Calculations on the reaction SiPh(OMe)3 → SiPh(OMe)2* + OMe* (with one of the surface's OH pulled off it and onto the Si, so that the unit has no bond to the surface; SiPh(OMe)3 = trimethoxy(phenyl)silane) on amorphous Al₂O₃ with 7.2 OH/nm² (A = 2.22 nm² per cell) with r²SCAN+rVV10 (remark: this method missed its lab check on barriers; a higher saddle may lie on the way; one patch of a glass that a learned potential made; the slab has a lower form) yield an activation barrier (from the adsorbed state) of 1.08 eV and a transition-state energy (relative to the separated reactants) of -0.59 eV.
With transition-state theory on optB88-vdW//r²SCAN+rVV10, we obtain for the reaction HfCl4 → HfCl3* + Cl* at a full inhibitor layer of ethanol (bound by EtOH → C2H5O* + ½ H2; 6.7 per nm²), less one molecule per cell, on bare W(110) (1.48 nm² cell, gas at 10 Pa) (remark: not checked against measurements; from a constrained structure, not a true saddle; the inhibitors move aside, over an unknown barrier; the reference layer relaxed to a lower form; the top may be a constrained point on the way into the layer; with estimated vibrations) a log10 of the reverse rate constant in s⁻¹ (250 °C) of -0.1.
With transition-state theory on optB88-vdW//r²SCAN+rVV10, we obtain for the reaction HfCl4 → HfCl4* (between the inhibitors) at a full inhibitor layer of (dimethylamino)dimethyl(octyl)silane (bound by SiMe2(nOct)(NMe2) → SiC12H28N* + ½ H2; 1.9 per nm²) on bare Ru(0001) (1.57 nm² cell, gas at 10 Pa) (remark: not checked against measurements; from a constrained structure, not a true saddle; the inhibitors move aside, over an unknown barrier; the top may be a constrained point on the way into the layer; with estimated vibrations) a log10 of the net rate per site in s⁻¹, ignoring competing reactions (150 °C) of 4.2, a log10 of the net rate per site in s⁻¹, ignoring competing reactions (250 °C) of 4.1 and a log10 of the net rate per site in s⁻¹, ignoring competing reactions (350 °C) of 2.6.
Calculations on the reaction O-H* + MoO2Cl2 → O-MoO2Cl* + HCl at a full inhibitor layer of (dimethylamino)dimethyl(octyl)silane (bound by SiMe2(nOct)(NMe2) + H* → SiC10H23* + C2H7N; 2.8 per nm²) on amorphous SiO2 with 4.1 OH per nm² (1.45 nm² cell, gas at 10 Pa) with transition-state theory on rev-vdW-DF2//r²SCAN+rVV10 (remark: not checked against measurements; an unconfirmed saddle; one patch of a glass that a learned potential made; the slab has a lower form; with estimated vibrations) yield a Arrhenius activation energy of the reaction from the adsorbed state (400 °C) of 2.33 eV, a log10 of the rate constant of the reaction from the adsorbed state in s⁻¹ (400 °C) of -5.1, a log10 of the reverse rate constant in s⁻¹ (400 °C) of 9.3 and a log10 of the reaction probability per collision (400 °C) of -18.2.
With optB88-vdW//r²SCAN+rVV10, we obtain for the reaction [C6H12BO2]* + MoCl5 → Cl* + [C6H12BO2]MoCl4* at a full inhibitor layer of pinacolborane (bound by HBpin → BC6H12O2* + ½ H2; 2.6 per nm²) on clean (110) facet of Mo (A = 1.54 nm² per cell) (remark: not checked against measurements) a reaction energy (from the separated reactants to the adsorbed products) of -2.57 eV.
Calculations on the reaction [C6H6N]* + SiH3(NSi2H6) → NSi2H6* + [C6H6N]SiH3 at a full inhibitor layer of aniline (bound by aniline → C6H6N* + ½ H2; 5.4 per nm²), less one molecule per cell, on clean (111) facet of Cu (A = 1.48 nm² per cell) with rev-vdW-DF2//r²SCAN+rVV10 (remark: not checked against measurements; other bonds change too) yield a reaction energy (from the separated reactants to the separated products) of 0.23 eV.
Calculations on trichloro(cyclopentadienyl)hafnium adsorbed on a full inhibitor layer of butanethiol (bound by BuSH + OH* → C4H9S* + H2O; 3.3 per nm²) on amorphous HfO₂ with 6.7 OH/nm² (A = 1.19 nm² per cell) with optB88-vdW//r²SCAN+rVV10 (remark: not checked against measurements; includes a rearrangement of the surface; one patch of a glass that a learned potential made) yield a molecular adsorption energy (negative if bound) of -1.45 eV.
Calculations on the reaction MoF6 → MoF5* + F* on hexagonal La₂O₃(0001) surface with a hydroxyl density of 10.0 OH/nm² (1.20 nm² supercell, gas pressure 10 Pa) with transition-state theory on r²SCAN+rVV10 (remark: this method missed its lab check on sticking probabilities; includes a surface proton's move; other bonds change too; the slab has a lower form; the surface has many forms, and lower ones may exist) yield a Arrhenius activation energy of the reaction from the adsorbed state (250 °C) of 0.85 eV, a log10 of the prefactor of the reaction from the adsorbed state in s⁻¹ (250 °C) of 14.5, a log10 of the rate constant of the reaction from the adsorbed state in s⁻¹ (250 °C) of 6.4 and a log10 of the forward rate per site in s⁻¹, ignoring the reverse reaction (250 °C) of 4.2.
With r²SCAN+rVV10, we obtain for the reaction Cl* + Hf(NEtMe)4 → NEtMe* + HfCl(NEtMe)3 (Hf(NEtMe)4 = tetrakis(ethylmethylamido)hafnium) on β-Si3N4(0001) with 6.0 Cl and 6.0 NH per nm² (1.50 nm² cell) (remark: not checked against measurements) a reaction energy (from the separated reactants to the adsorbed products) of -1.52 eV, a reaction energy (from the separated reactants to the separated products) of -0.88 eV and a desorption energy of the gaseous product of 0.64 eV.
Calculations on the reaction MoH2(C5H5)* + H2 → MoH3* + CpH on AlN(0001), with NH2 on three in four of the top Al atoms and NH3 on the rest, carrying the product of N-H* + MoCp2H2 → N-MoH2(C5H5)* + CpH (1.00 nm² supercell, gas pressure 10 Pa) with transition-state theory on HSE06-D3(BJ)//r²SCAN+rVV10 (remark: not checked against measurements; a higher saddle may lie on the way; a spin crossing wasn't calculated; the polar slab has an unscreened field; the precursor's own reaction is doubtful) yield a Arrhenius activation energy of the reaction from the adsorbed state (250 °C) of 1.34 eV, a log10 of the rate constant of the reaction from the adsorbed state in s⁻¹ (250 °C) of -3.0, a log10 of the reverse rate constant in s⁻¹ (250 °C) of 0.7 and a log10 of the forward rate per site in s⁻¹, ignoring the reverse reaction (250 °C) of -10.7.
Calculations on the reaction Si-H* + MoCl5 → Si-Cl* + MoHCl4 on Si(100)-(2×1) with one Si–NH₂ and one Si–H per dimer and all Si–NH₂ sites along the same edge of the row (1.18 nm² supercell, gas pressure 10 Pa) with transition-state theory on optB88-vdW//r²SCAN+rVV10 (remark: r2SCAN+rVV10 missed its lab check on sticking probabilities; includes a rearrangement of the surface; the adsorbed molecule has a nearly broken bond; with estimated vibrations) yield a log10 of the net rate per site in s⁻¹, ignoring competing reactions (150 °C) of 0.0, a log10 of the net rate per site in s⁻¹, ignoring competing reactions (250 °C) of 2.2, a log10 of the net rate per site in s⁻¹, ignoring competing reactions (350 °C) of 3.2 and a log10 of the net rate per site in s⁻¹, ignoring competing reactions (450 °C) of 2.7.
Calculations on the reaction Ru(acac)(CO)2* + H2 → RuH(CO)2* + Hacac on amorphous WO3 with 4.1 OH per nm² (a model of tungsten's native oxide), carrying the product of O-H* + Ru(acac)2(CO)2 → O-Ru(acac)(CO)2* + Hacac (1.46 nm² supercell, gas pressure 10 Pa) with transition-state theory on rev-vdW-DF2//r²SCAN+rVV10 (remark: not checked against measurements; a lower path may exist; one patch of a glass that a learned potential made; the precursor's own reaction is doubtful) yield a log10 of the net rate per site in s⁻¹, ignoring competing reactions (150 °C) of -15.0, a log10 of the net rate per site in s⁻¹, ignoring competing reactions (250 °C) of -11.7, a log10 of the net rate per site in s⁻¹, ignoring competing reactions (350 °C) of -9.5 and a log10 of the net rate per site in s⁻¹, ignoring competing reactions (450 °C) of -7.9.
With transition-state theory on rev-vdW-DF2//r²SCAN+rVV10, we obtain for the reaction O-[C5H13O2Si]* + MoCl5 → O-MoCl4* + [C5H13O2Si]Cl* at a full inhibitor layer of trimethoxy(propyl)silane (bound by Si(nPr)(OMe)3 + H* → SiC5H13O2* + CH4O; 2.3 per nm²), less one molecule per cell, on hydroxylated monoclinic ZrO₂ (1̄11) surface with a bridging OH density of 4.5 nm⁻² (1.33 nm² supercell, gas pressure 10 Pa) (remark: not checked against measurements; an unconfirmed saddle; other bonds change too; the product can fall back, so it assumes a further step that takes 1 s; with estimated vibrations) a log10 of the net rate per site in s⁻¹, ignoring competing reactions (250 °C) of 3.1, a log10 of the net rate per site in s⁻¹, ignoring competing reactions (400 °C) of 1.5 and a log10 of the net rate per site in s⁻¹, ignoring competing reactions (550 °C) of -1.2.
Calculations on the reaction [C4H9S]* + MoCl5 → Cl* + [C4H9S]MoCl4 at a full inhibitor layer of butanethiol (bound by BuSH → C4H9S* + ½ H2; 5.4 per nm²) on bare Pt(111) (1.67 nm² cell, gas at 10 Pa) with transition-state theory on r²SCAN+rVV10 (remark: not checked against measurements; a lower path may exist; each molecule is taken to wait as the bound ion; from a constrained structure, not a true saddle; the top may be a constrained point on the way into the layer; with estimated vibrations) yield a log10 of the reverse rate constant in s⁻¹ (400 °C) of 0.6 and a log10 of the reaction probability per collision (400 °C) of -9.9.
Calculations on MoCl5 adsorbed on a full inhibitor layer of p-toluidine (bound by toluidine → C7H8N* + ½ H2; 5.6 per nm²), less one molecule per cell, on TiN (100), bare (A = 1.78 nm² per cell) with r²SCAN+rVV10 (remark: the adsorbed precursor is ionized, so this holds only at about one per cell) yield a shortest distance from the molecule's Cl to an inhibitor's H of 2.67 Å, a height of the precursor's Mo above the undisturbed layer's top heavy atom of 2.4 Å and a net Bader charge of the adsorbed molecule of -0.72 e.
Calculations on the reaction Hacac → acac* + H* (by O-H scission, with the H going to the surface's N; Hacac = acetylacetone (enol)) on bare cubic TaN(100), distorted (1.54 nm² cell, gas at 10 Pa) with transition-state theory on optB88-vdW//r²SCAN+rVV10 (remark: r2SCAN+rVV10 missed its lab check on sticking probabilities; a lower path may exist; a structure isn't fully relaxed; its electronic state is in doubt; the ideal slab's distortion is peculiar to this cell) yield a Arrhenius activation energy of the reaction from the adsorbed state (250 °C) of 1.25 eV, a log10 of the rate constant of the reaction from the adsorbed state in s⁻¹ (250 °C) of 1.1, a log10 of the reverse rate constant in s⁻¹ (250 °C) of 0.4 and a log10 of the forward rate per site in s⁻¹, ignoring the reverse reaction (250 °C) of 1.1.
With optB88-vdW//r²SCAN+rVV10, we obtain for the reaction O-H* + Ru(tmm)(CO)3 → O-Ru(CO)3(tmm·H)* (Ru(tmm)(CO)3 = tricarbonyl(trimethylenemethane)ruthenium) at a full inhibitor layer of aniline (bound by aniline + OH* → C6H6N* + H2O; 3.6 per nm²), less one molecule per cell, on wz-CoO(0001) with 5.7 bridging OH nm⁻², as a model of the native oxide on cobalt (A = 1.40 nm² per cell) (remark: not checked against measurements; other bonds change too; this method nearly closes the oxide's gap) a reaction energy (from the separated reactants to the adsorbed products) of -0.25 eV.
Calculations on the reaction C4H9S* + H2O → BuSH + OH* at a full inhibitor layer of butanethiol (bound by BuSH → C4H9S* + H*; 5.1 per nm²) on clean C54-TiSi₂(001) (A = 1.57 nm² per cell) with optB88-vdW//r²SCAN+rVV10 (remark: r2SCAN+rVV10 missed its lab check on layers' densities and losses; a higher saddle may lie on the way; the slab has a lower form) yield an activation barrier (from the adsorbed state) of 0.45 eV and a transition-state energy (relative to the separated reactants) of 0.22 eV.
With rev-vdW-DF2//r²SCAN+rVV10, we obtain for the reaction O-H* + MoOCl4 → O-MoOCl3* + HCl on Si0.5Ge0.5(100), with OH on each dimer's Si and H on its Ge, on alternate sides of the row (1.22 nm² cell) (remark: not checked against measurements; one random arrangement of the alloy) a reaction energy (from the separated reactants to the adsorbed products) of -0.95 eV, a reaction energy (from the separated reactants to the separated products) of -0.81 eV and a desorption energy of the gaseous product of 0.13 eV.
Calculations on the reaction O-[C3H9Si]* + MoCl5 → O-MoCl4* + [C3H9Si]Cl at a full inhibitor layer of (dimethylamino)trimethylsilane (bound by SiMe3(NMe2) + H* → SiC3H9* + C2H7N; 2.7 per nm²) on a-MoO₃ surface (4.1 OH nm⁻²) representing the native oxide of molybdenum (A = 1.46 nm² per cell) with optB88-vdW//r²SCAN+rVV10 (remark: not checked against measurements; an unconfirmed saddle; one patch of a glass that a learned potential made) yield a transition-state energy (relative to the separated reactants) of 1.85 eV and an activation barrier (from the adsorbed state) of 2.72 eV.
Calculations on the initial uptake of bis(ethylcyclopentadienyl)ruthenium with no inhibitor on Si0.5Ge0.5(100), with OH on each dimer's Si and H on its Ge, on alternate sides of the row versus methylated amorphous SiO2 (a model of SiOCH), with 2.8 Si-CH3 and 1.4 OH per nm² (P_prec = 10 Pa) with transition-state theory on HSE06-D3(BJ)//r²SCAN+rVV10 (no better than guessing on published processes) (remark: r2SCAN+rVV10 missed its lab check on sticking probabilities; first steps on ideal surfaces, not a film's selectivity; one patch of a glass that a learned potential made; the limits are for a further step that takes 1 s or no time; the slab may have a lower form; this approach missed its lab check on selectivity; uptake on SiOCH may be too high; uptake on hydroxylated SiGe may be too high) yield a lower limit of log10 of the uptake rate on hydroxylated SiGe over that on SiOCH (150 °C) of -0.4 and a upper limit of log10 of the uptake rate on hydroxylated SiGe over that on SiOCH (150 °C) of 2.9.